Calculated properties

| crystal | space group | system | functional | work function [eV] |
|---|---|---|---|---|
| orthorhombic Cu-Zn-Ga compound Cu7Zn2Ga2 | Imm2 | (010) surface, 10.8 Å film | HSE06 | 4.25 |